{"compound": "AsBi2Te", "space_group": "R-3m, #166", "system": "neutral As antisite on the Bi site (As_Bi), periodic cell with 32 atoms", "method": "GGA-PBEsol", "density of states within about 0.4 eV of the Fermi level [states/eV per atom]": 0.487}
{"compound": "Co3Ni3Pd", "space_group": "R3, #146", "system": "neutral Pd monovacancy (V_Pd), periodic cell with 28 atoms", "method": "SOGGA", "density of states within about 0.4 eV of the Fermi level [states/eV per atom]": 1.238, "spin polarisation near the Fermi level [%]": -66.92, "net spin moment of the cell [μB]": 29.22, "largest spin moment on one atom [μB]": 1.775}
{"compound": "Cu2SiGeO6", "space_group": "Pmm2", "method": "SOGGA", "density of states within about 0.4 eV of the Fermi level [states/eV per atom]": 0.409}
{"compound": "hexagonal pentaniobium trisilicide", "system": "Sc incorporated on the Nb sublattice (Sc_Nb) (8-fold site), 1-in-20 replacement", "method": "HSE", "density of states within about 0.4 eV of the Fermi level [states/eV per atom]": 0.557}
{"compound": "NbRu2Ti", "space_group": "P4/mmm, #123", "method": "HSE", "density of states within about 0.4 eV of the Fermi level [states/eV per atom]": 0.593}
{"compound": "orthorhombic copper germanium selenide", "system": "Pt incorporated on the Ge sublattice (Pt_Ge), 1-in-5 replacement", "method": "HISS", "density of states within about 0.4 eV of the Fermi level [states/eV per atom]": 0.135}
{"compound": "Ir7Pt", "space_group": "Fm-3m, #225", "system": "neutral O in an interstitial position (O_i), periodic cell with 32 atoms", "method": "DFT-LDA", "density of states within about 0.4 eV of the Fermi level [states/eV per atom]": 1.057}
{"compound": "OSi10Sr10", "space_group": "C2/m, #12", "system": "neutral Si monovacancy (V_Si) (6-fold site), periodic cell with 42 atoms", "method": "r²SCAN", "density of states within about 0.4 eV of the Fermi level [states/eV per atom]": 0.279}
{"compound": "CoNi3Cu2Al6", "space_group": "P4mm", "method": "GGA-PBEsol", "density of states within about 0.4 eV of the Fermi level [states/eV per atom]": 0.351, "spin polarisation near the Fermi level [%]": 3.51, "largest spin moment on one atom [μB]": 0.376}
{"compound": "MoSSe9Ta4", "space_group": "Cm, #8", "system": "Sb incorporated on the Se sublattice (Sb_Se) (site 9 of 9), 1-in-27 replacement", "method": "r²SCAN", "density of states within about 0.4 eV of the Fermi level [states/eV per atom]": 0.628}
{"compound": "Ga7Pt4Sr3", "space_group": "P-1, #2", "method": "r2SCAN+SOC", "density of states within about 0.4 eV of the Fermi level [states/eV per atom]": 0.401}
{"compound": "CGe5Si2", "space_group": "Pm, #6", "system": "Sb incorporated on the Ge sublattice (Sb_Ge) (site 3 of 5), 1-in-20 replacement", "method": "r2SCAN+SOC", "density of states within about 0.4 eV of the Fermi level [states/eV per atom]": 0.102}